Simulation summary

monoclinic Ga2AlP2As (space group Cm, no. 8), (0 1 0) slab, film 7.8 angstroms in thickness; DFT (PBE) (remark: doubtful: it includes the strain energy of another functional's geometry); surface formation energy: 0.72 J/m2
tetragonal LaOCl, (1 0 0) slab, film 10.3 angstroms in thickness; WC (remark: doubtful: it includes the strain energy of another functional's geometry); surface formation energy: 0.82 J/m2
marcasite-type FeP2, (0 1 0) slab, film 8.4 angstroms in thickness; LAK (remark: doubtful: it includes the strain energy of another functional's geometry); surface formation energy: 1.52 J/m2
orthorhombic PdNiGeSi (space group Pmn21, no. 31), (1 0 0) slab, film 7.0 angstroms in thickness; MACE-MPA-0 (machine-learned potential); surface formation energy: 1.31 J/m2
tetragonal CsLiTeO4 (space group I-4, no. 82), (1 0 0) slab, film 6.0 angstroms in thickness; PET-MAD-S 1.6+D3(BJ) (machine-learned potential); surface formation energy: 0.34 J/m2
cubic Mg3Sc (space group Pm-3m, no. 221), (1 1 1) slab, film 10.3 angstroms in thickness; DFT (PBEsol); surface formation energy: 0.94 J/m2
1T-NiTe2, (10-10) slab, film 16.6 angstroms in thickness; DFT (PBEsol) (remark: doubtful: it includes the strain energy of another functional's geometry); surface formation energy: 0.63 J/m2
rhombohedral ScGaO3 (space group R3c, no. 161), (11-20) slab, film 5.2 angstroms in thickness; DFT (r2SCAN) (remark: doubtful: it includes the strain energy of another functional's geometry); surface formation energy: 1.44 J/m2
monoclinic Fe5Co2Ni3 (space group P2/m, no. 10), (1 1 0) slab, film 8.5 angstroms in thickness; DFT (PBEsol); surface formation energy: 2.86 J/m2
Sc3Al2N5 (space group C2/m), (100) surface, 8.8 Å film; DFT (PBEsol); surface formation energy: 3.05 J/m2
rhombohedral Mg (space group R-3m, no. 166), (0001) slab, film 20.8 angstroms in thickness; EAM (force field); surface formation energy: 0.35 J/m2 [measured: Mg (P63/mmc): mean surface energy = 0.79 J/m²]
monoclinic In3Ga2P3As2 (space group Cm, no. 8), (0 1 0) slab, film 4.1 angstroms in thickness; PET-MAD-S 1.6 (machine-learned potential); surface formation energy: 0.55 J/m2